Within r²SCAN, Ag4FeF7 (space group #216) is found to have a net magnetic moment μ of 0.0 μB per atom.